Simulation summary

| Compound | Space group | Theory | Magnetic moment [μB/atom] |
|---|---|---|---|
| CaN5Na3O7W4 | P1 | r2SCAN | 0.00 |
| Ca2N2Sc | P-3m1 | PBEsol | 0.00 |